DFT results

Task: estimate the MACE-MPA-0 (machine-learned potential) result for Cd1 Ga6 Hf3 Hg2 (No. 12).
Answer: S-wave velocity of the polycrystalline material 1.922 km/s and Debye temperature (elastic) 242.6 K

Task: estimate the PET-OMat-S (machine-learned potential) result for Hf3Zr3P2As2 (Cm) (remark: doubtful: it relaxed to a cell whose proportions differ from the given one's by over 8%).
Answer: S-wave velocity of the polycrystalline material 2.260 km/s and Debye temperature (elastic) 278.7 K

Task: estimate the PET-OMat-S (machine-learned potential) result for ordered Hf1.5Ti0.5N2Se (No. 8).
Answer: S-wave velocity of the polycrystalline material 2.868 km/s and Debye temperature (elastic) 388.5 K

Task: estimate the PBEsol result for ordered CdS0.4Se0.4Te0.2 (No. 8).
Answer: S-wave velocity of the polycrystalline material 1.706 km/s and Debye temperature (elastic) 189.0 K

Q: What does PBEsol give for ZrTi3Pt4Pd8 (I4/mmm)?
A: The S-wave velocity of the polycrystalline material is 2.881 km/s and the Debye temperature (elastic) is 389.3 K.

Q: What does PBEsol give for Au4 Ge1 O4 (No. 86) (remark: doubtful: two programs disagree under PBEsol)?
A: The S-wave velocity of the polycrystalline material is 0.836 km/s and the Debye temperature (elastic) is 113.5 K.

Task: estimate the MACE-MPA-0 (machine-learned potential) result for Hf2Zr2V3Fe3W2 (R3m).
Answer: S-wave velocity of the polycrystalline material 2.303 km/s and Debye temperature (elastic) 304.1 K

Q: What does MACE-MPA-0 (machine-learned potential) give for La8 O3 Pd2 S1 Se2 (No. 12)?
A: The S-wave velocity of the polycrystalline material is 1.960 km/s and the Debye temperature (elastic) is 229.1 K.

Task: estimate the EAM (force field) result for Ag2 Al15 Ni1 Ti3 (No. 8) (remark: doubtful: it relaxed to a cell whose proportions differ from the given one's by over 8%).
Answer: S-wave velocity of the polycrystalline material 2.633 km/s and Debye temperature (elastic) 344.9 K

Task: estimate the HSE06 result for ordered Ta0.5Nb0.5Pt2Al5 (No. 65).
Answer: S-wave velocity of the polycrystalline material 2.771 km/s and Debye temperature (elastic) 371.5 K

Task: estimate the PET-OMat-S (machine-learned potential) result for ordered Hf0.5Zr0.5TiTe3 (No. 6).
Answer: S-wave velocity of the polycrystalline material 2.010 km/s and Debye temperature (elastic) 222.3 K

Task: estimate the EAM (force field) result for WPd7Pt (Imm2).
Answer: S-wave velocity of the polycrystalline material 1.804 km/s and Debye temperature (elastic) 245.6 K

Q: What does SevenNet-0 (machine-learned potential) give for LaCoRhPt3 (Imma) (remark: not the ground state)?
A: The S-wave velocity of the polycrystalline material is 1.912 km/s and the Debye temperature (elastic) is 244.4 K.

Q: What does EAM (force field) give for Al1 Ni1 Pt1 (No. 62)?
A: The S-wave velocity of the polycrystalline material is 2.061 km/s and the Debye temperature (elastic) is 289.3 K.

Q: What does MACE-MPA-0 (machine-learned potential) give for Ge4 S5 Sn2 Te1 (No. 6) (remark: doubtful: it relaxed to a cell whose proportions differ from the given one's by over 8%)?
A: The S-wave velocity of the polycrystalline material is 1.453 km/s and the Debye temperature (elastic) is 162.4 K.

Q: What does PBEsol give for Nb2CrFe3 (P63/mmc)?
A: The S-wave velocity of the polycrystalline material is 3.350 km/s and the Debye temperature (elastic) is 479.7 K.